Simulation summary

We ran DFT-PBE on orthorhombic AlInAsSb [Pmm2] and found that its bulk modulus B is 46 GPa.